a collision-limit estimate on ωB97M(2)//PBE0-D3(BJ) predicts that the gas-phase reaction Ag(Me-amd) → Ag + Me-amd (Me-amd: N,N'-dimethylacetamidinato) (remark: not checked against measurements) has an upper limit of log10 k∞ (k∞ in s⁻¹) at 200 °C of -5.5, an upper limit of log10 k∞ (k∞ in s⁻¹) at 300 °C of -1.7 and an upper limit of log10 k∞ (k∞ in s⁻¹) at 400 °C of 0.9.
a collision-limit estimate on PBE0-D3(BJ) predicts that the gas-phase reaction La(OiPr)3 → La(OiPr)2 + OiPr (remark: not checked against measurements) has an upper limit of log10 k∞ (k∞ in s⁻¹) at 200 °C of -28.8, an upper limit of log10 k∞ (k∞ in s⁻¹) at 300 °C of -20.3 and an upper limit of log10 k∞ (k∞ in s⁻¹) at 400 °C of -14.4.
a collision-limit estimate on ωB97M-V//PBE0-D3(BJ) predicts that the gas-phase reaction Sn(OMe)2 → Sn(OMe) + OMe (remark: not checked against measurements) has an upper limit of log10 k∞ (k∞ in s⁻¹) at 200 °C of -18.7, an upper limit of log10 k∞ (k∞ in s⁻¹) at 300 °C of -12.2 and an upper limit of log10 k∞ (k∞ in s⁻¹) at 400 °C of -7.7.
a collision-limit estimate on PBE0-D3(BJ) predicts that the gas-phase reaction AsMe2(SMe) → AsMe2 + SMe (remark: not checked against measurements) has an upper limit of log10 k∞ (k∞ in s⁻¹) at 200 °C of -9.8, an upper limit of log10 k∞ (k∞ in s⁻¹) at 300 °C of -4.9 and an upper limit of log10 k∞ (k∞ in s⁻¹) at 400 °C of -1.5.
a collision-limit estimate on CCSD(T)//PBE0-D3(BJ) gives the gas-phase reaction InH3(AsH3) → InH3 + AsH3 (remark: not checked against measurements; at the collision or kT/h limit) an upper limit of log10 k∞ (k∞ in s⁻¹) at 400 °C of 13.1.
a collision-limit estimate on CCSD(T)//PBE0-D3(BJ) gives the gas-phase reaction SnMe3(OiPr) → SnMe2(OiPr) + Me (remark: not checked against measurements) an upper limit of log10 k∞ (k∞ in s⁻¹) at 200 °C of -13.5, an upper limit of log10 k∞ (k∞ in s⁻¹) at 300 °C of -7.9 and an upper limit of log10 k∞ (k∞ in s⁻¹) at 400 °C of -4.0.
a collision-limit estimate on CCSD(T)//PBE0-D3(BJ) gives the gas-phase reaction InMe2(OSiH3) → InMe(OSiH3) + Me (remark: not checked against measurements) an upper limit of log10 k∞ (k∞ in s⁻¹) at 200 °C of -10.7, an upper limit of log10 k∞ (k∞ in s⁻¹) at 300 °C of -5.7 and an upper limit of log10 k∞ (k∞ in s⁻¹) at 400 °C of -2.1.
a collision-limit estimate on CCSD(T)//PBE0-D3(BJ) gives the gas-phase reaction SnHI3 → SnHI2 + I (remark: not checked against measurements) an upper limit of log10 k∞ (k∞ in s⁻¹) at 200 °C of -9.3, an upper limit of log10 k∞ (k∞ in s⁻¹) at 300 °C of -4.6 and an upper limit of log10 k∞ (k∞ in s⁻¹) at 400 °C of -1.3.
a collision-limit estimate on PBE0-D3(BJ) gives the gas-phase reaction MoCp2H2 → MoCpH2 + Cp (remark: not checked against measurements; a ground state's spin is unsure) an upper limit of log10 k∞ (k∞ in s⁻¹) at 200 °C of -30.0, an upper limit of log10 k∞ (k∞ in s⁻¹) at 300 °C of -20.7 and an upper limit of log10 k∞ (k∞ in s⁻¹) at 400 °C of -14.2.
a collision-limit estimate on ωB97M(2)//PBE0-D3(BJ) predicts that the gas-phase reaction BCl2(NHEt) → BCl2 + NHEt (remark: not checked against measurements) has an upper limit of log10 k∞ (k∞ in s⁻¹) at 200 °C of -41.8, an upper limit of log10 k∞ (k∞ in s⁻¹) at 300 °C of -31.1 and an upper limit of log10 k∞ (k∞ in s⁻¹) at 400 °C of -23.6.
a collision-limit estimate on r2SCAN-D4//PBE0-D3(BJ) predicts that the gas-phase reaction SeHMe → SeH + Me (remark: not checked against measurements) has an upper limit of log10 k∞ (k∞ in s⁻¹) at 200 °C of -10.3, an upper limit of log10 k∞ (k∞ in s⁻¹) at 300 °C of -5.6 and an upper limit of log10 k∞ (k∞ in s⁻¹) at 400 °C of -2.2.
a collision-limit estimate on PBE0-D3(BJ) predicts that the gas-phase reaction Hf(OH)4 → Hf(OH)3 + OH (remark: not checked against measurements) has an upper limit of log10 k∞ (k∞ in s⁻¹) at 200 °C of -40.8, an upper limit of log10 k∞ (k∞ in s⁻¹) at 300 °C of -30.8 and an upper limit of log10 k∞ (k∞ in s⁻¹) at 400 °C of -23.8.